Computed values

Formula; Symmetry; System; Theory; Remark; Result
Au2Ni2Co2Mn2N; Fmmm; -; OFR2; doubtful: it includes the strain energy of another functional's geometry; energy of formation -0.09 eV per atom
NiCdF4; -; slab cut parallel to the (010) plane, film thickness ca. 10 Å, Miller indices {110} in the underlying tetragonal lattice, Br substitution at the outermost F positions; PBEsol; -; work function 5.21 eV
CuRuO4; -; slab cut parallel to the (010) plane, film thickness ca. 9 Å, Miller indices {100} in the underlying tetragonal lattice, N substitution at the outermost O positions; HSE06; -; density of states within about 0.2 eV of the Fermi level 0.242 states/eV per atom
PdPtLa2Mg4(0 1 0) slab; Amm2; 8.5 Å thin film; SevenNet-0 (machine-learned potential); -; surface energy 0.71 J/m²
Zr2N2O(1 1 0) slab; C2/m; 11.7 Å thin film; HSE06; -; calculated smallest direct gap 2.791 eV
Ga3NiRh2; P4/mmm; neutral rhodium monovacancy, 24-atom supercell; PBEsol; -; density of states within about 0.4 eV of the Fermi level 0.452 states/eV per atom
Cs2InCrI6; Fm-3m; (110) surface, 16.6 Å film; r2SCAN; not the ground state; net moment 0.30 μB per atom
β-GaS; P63/mmc; Re substituting for S, 1 in 16; MS-PBEl; -; "net spin moment of the cell 3 μB; largest spin moment on one atom 2.590 μB"
Ba3Cr2S6; R-3c; neutral Cr vacancy (site 2 of 2), 44-atom cell; r2SCAN+rVV10; not the ground state; "net spin moment of the cell 18 μB; largest spin moment on one atom 2.877 μB"
CaMn2NP; Cmcm; (100) surface, 7.1 Å film; PBEsol; doubtful; spin polarisation near the Fermi level -2.50 %
ordered Hf0.5Zr0.5Au; P4mm; neutral oxygen in an interstitial position, 32-atom supercell, elemental reference states; TM; doubtful: it includes the strain energy of another functional's geometry; defect formation energy -5.01 eV
W6V2CN7; P3m1; phosphorus replacing nitrogen (site 7 of 7), 4.76% P-doped; r2SCAN; -; "lattice constant a 2.865 Å; lattice constant c 22.54 Å; mean distance from the doped site to its 6 nearest neighbours 2.291 Å; change in volume per atom 1.919 %"